First-principles data

rhombohedral Al7P2As3Sb2 [R3m, #160] by PET-MAD-S 1.6 (machine-learned potential) (remark: without LO-TO splitting) → highest-frequency Γ mode without LO–TO splitting 435 cm^-1
orthorhombic Al4CO4 (aluminum tetraoxycarbide) [Cmc21, #36], +1.5% uniaxial strain along [001] by CHGNet 0.3.0 (machine-learned potential) (remark: without LO-TO splitting) → highest-frequency Γ mode without LO–TO splitting 793 cm^-1
γ′-TiNi3 by EAM (force field) (remark: without LO-TO splitting) → highest-frequency Γ mode without LO–TO splitting 339 cm^-1
SrCaCdTeO6 [Cm], on the lattice of SrCaMgTeO6 by DFT-r2SCAN (remark: without LO-TO splitting) → highest-frequency Γ mode without LO–TO splitting 824 cm^-1
trigonal CaYZn2Ge2 (calcium yttrium zinc germanide) [P-3m1, #164] by PET-OMat-S (machine-learned potential) (remark: without LO-TO splitting) → highest-frequency Γ mode without LO–TO splitting 247 cm^-1
TiMoSSe3 [P3m1], +1.6% biaxial strain in the (0001) plane, other dimensions held by rVV10 (remark: without LO-TO splitting) → highest-frequency Γ mode without LO–TO splitting 344 cm^-1
In3GaAs3Sb [Pmm2] by DFT-r2SCAN (remark: without LO-TO splitting) → highest-frequency Γ mode without LO–TO splitting 237 cm^-1
orthorhombic Sr2CuO3 (distrontium cuprate) [Immm, #71], -1% biaxial strain in the (010) plane by DFT-r2SCAN (remark: without LO-TO splitting) → highest-frequency Γ mode without LO–TO splitting 508 cm^-1
orthorhombic intermetallic La2InGa3Al4 [Amm2, #38] by DFT-PBEsol (remark: without LO-TO splitting) → highest-frequency Γ mode without LO–TO splitting 293 cm^-1
W2SiGe [P2/m] by PET-OMAD-S (machine-learned potential) (remark: without LO-TO splitting) → highest-frequency Γ mode without LO–TO splitting 380 cm^-1
CsCl3 [R-3m] by DFT-HSE06 (remark: without LO-TO splitting) → highest-frequency Γ mode without LO–TO splitting 281 cm^-1
tetragonal intermetallic Nb2In [I4/mmm, #139] by SevenNet-0 (machine-learned potential) (remark: without LO-TO splitting) → highest-frequency Γ mode without LO–TO splitting 178 cm^-1